DFT results

When monoclinic FePO₄·2H₂O is calculated with r²SCAN+U, the rms atomic displacement of iron per Cartesian direction at 0 K is 0.041 Å, the rms atomic displacement of hydrogen per Cartesian direction at 0 K is 0.138 Å, the rms atomic displacement of phosphorus per Cartesian direction at 0 K is 0.040 Å and the rms atomic displacement of oxygen per Cartesian direction at 0 K is 0.063 Å.
When Ni₅O₆ (space group C2/m) is calculated with r²SCAN+U, the highest phonon frequency ω_max is 611 1/cm, the maximum ω_LO(Γ) is 591 1/cm, the average phonon frequency ⟨ω⟩ is 355 1/cm, the Debye temperature from the first moment of the phonon density of states is 681 K, the largest frequency gap in the phonon band structure is 0 1/cm and the E_ZPE is 66.0 meV per atom.
When ordered ZnTe₀.₈S₀.₂ (space group Imm2) is calculated with HSE06 + spin-orbit coupling, the thermopower of the undoped material at 900 K assuming DOS-proportional scattering is -955 μV K⁻¹.
We ran HSE06 + spin-orbit coupling on positive charge carriers (holes) in BiCa₂SbO₆ (space group R3) and found that its 900 K Seebeck coefficient when doped to 1e+18 carriers per cubic centimeter is 783 μV K⁻¹, its 900 K Seebeck coefficient when doped to 1e+19 carriers per cubic centimeter is 585 μV K⁻¹, its 900 K Seebeck coefficient when doped to 1e+20 carriers per cubic centimeter is 386 μV K⁻¹ and its 900 K Seebeck coefficient when doped to 1e+21 carriers per cubic centimeter is 186 μV K⁻¹.